Calculated properties

1. hexagonal IrCo<sub>6</sub>Ni (P-6m2), neutral oxygen interstitial, 24-atom cell: r2SCAN density of states within about 0.4 eV of the Fermi energy 0.734 states/eV per atom, DOS spin polarization near E<sub>F</sub> -53.54 %, net spin magnetisation per cell 37.2 μ_B, max. atomic spin moment m<sub>s</sub> 1.972 μ_B
2. Mg5PdAl (P4/mmm), Sn substituting for Mg (14-fold site), 1 in 20: BEEF-vdW density of states within about 0.4 eV of the Fermi energy 0.341 states/eV per atom